Computed values

At the r²SCAN+D3(BJ)-ATM level, the (100) surface of Li2MgZrO4 (I-4m2) (8.4 Å film) shows a theoretical band gap of 4.35 eV.
At the PBE level, the neutral N vacancy (next to 6 Sc) in scandium gallium nitride (Sc2GaN3) (#164) (24-atom supercell under -0.5% (0001) biaxial strain ({111} of the parent cubic lattice), pure-element chemical potentials) (remark: doubtful: it includes the strain energy of another functional's geometry) shows a formation enthalpy of 4.61 eV.
At the PBE level, Mg2Cd2Zn2S5O (Cm) shows a mass density of 3.807 g/cm³, an average nearest-neighbour interatomic distance of 2.317 angstrom, a lattice constant a of 20.77 angstrom, a unit-cell parameter b of 3.893 angstrom, a c of 6.264 angstrom and a conventional unit cell angle β of 90.31 °.
At the PBE level, magnesium copper arsenide (MgCuAs) (#129) shows a density of states within about 0.2 eV of the Fermi energy of 0.062 states/eV per atom.
When MgO (Fm-3m) is measured, the band gap is 7.6 eV. At the PBE0@PBE level, magnesium oxide shows a theoretical smallest direct gap of 7.240 eV.
According to PBE+D3(BJ), a neutral monovacancy in beta-tin silicon (#141) (cell size N_atoms = 32) has a density of states within about 0.4 eV of the Fermi energy of 0.345 states/eV per atom.
At the HSE06 level, an atomically thin sheet of BiSb3Se2Te4 (#8) (2 layers thick) shows a theoretical smallest direct gap of 0.721 eV.
As measured, bulk LiNbO3 (R3c) has a smallest direct gap of 3.8 eV (single crystal, optical absorption). At the HSE06@PBE level, the (11-20) surface of trigonal lithium niobate (7.8 Å slab) shows a theoretical smallest direct gap of 4.919 eV.
At the PBE level, a (0001) surface slab of magnesium titanate (ca. 9 Å thick, outermost titanium exchanged for germanium) shows a conduction band minimum below the vacuum level of 3.74 eV.
According to PET-MAD-S 1.6 (machine-learned potential), Ge2SiC (#156) has a ΔH_f of 0.42 eV atom⁻¹.
At the SevenNet-l3i5 (machine-learned potential) level, a substitutional Cl impurity at the S site in WSTe (#187) (site fraction 1/8) (remark: doubtful: it includes the strain energy of another functional's geometry) shows a substitution energy of 0.42 eV.
According to PBE, a substitutional In impurity at the Ti site in titanium nitride (site fraction 1/16) has a substitution energy of 5.98 eV.
According to PBEsol, the (110) surface of ordered Cd0.5Zn0.5Te (#122) (4.5 Å slab) has a VBM depth below vacuum of 5.40 eV.
At the r²SCAN level, a (10-10) film of AuS (about 10 Å thick, with Te for the outermost S) shows a work function φ of 5.20 eV.
According to revPBE, the (100) surface of zirconia (#137) (3.6 Å slab) has a VBM depth below vacuum of 6.10 eV.
According to r²SCAN+SOC, a substitutional Sb impurity at the Si site (next to 4 Si and 4 Ti) in ordered Zr0.25Ti0.75Si2 (#38) (site fraction 1/24) (remark: doubtful: it includes the strain energy of another functional's geometry) has a substitution energy of 1.37 eV.
According to LDA, ordered Sn0.25Ge0.75 (#31) has a theoretical band gap of 0.00 eV.
According to LDA, neutral Cu at an interstitial site in germanium-III (24-atom cell, μ_i = μ_i(pure element)) (remark: doubtful: it includes the strain energy of another functional's geometry) has a formation enthalpy of 0.75 eV.
In experiments on Al2S3 (P61), the formation enthalpy is -172.9 kcal/mol (298 K, combustion microbomb calorimetry). At the WC level, aluminum sulfide (#167) shows a ΔH_f of -1.19 eV atom⁻¹.
At the PBEsol level, neutral Ca on the Ir site in strontium calcium iridium oxide (SrCaIr3O8) (#160) (26-atom cell, μ_i = μ_i(pure element)) shows a formation enthalpy of -4.40 eV.
At the PBEsol level, the (100) surface of MoSi2-type Ti2Pd (I4/mmm) (7.7 Å film) shows an average nearest-neighbour interatomic distance of 2.666 angstrom, a slab thickness between the outermost nuclei of 6.035 angstrom and a separation of the closest pair of atoms of 2.637 angstrom.
According to PBE+D3(BJ), neutral Ga on the Se site (site 2 of 2) in gamma-gallium selenide (#160) (cell size N_atoms = 28) has a mean radial shift ⟨Δr⟩ of the defect's first neighbours (negative if inward) of 0.116 angstrom and a max. displacement of host atoms of 0.163 angstrom.
According to PBE, Hf substituting for Zr in ZrTiSi2 (Pmn21) (12.5% Hf) has a lattice constant a of 3.725 angstrom, a unit-cell parameter b of 6.765 angstrom, a c of 5.179 angstrom, a mean dopant–neighbour distance over the 7 closest atoms of 2.769 angstrom and a volume change per atom of -0.243 %.
According to LDA, the (001) surface of Ti-W compound TiW2 (#69) (6.7 Å slab) (remark: doubtful: it includes the strain energy of another functional's geometry) has an E_surf of 3.39 J m⁻².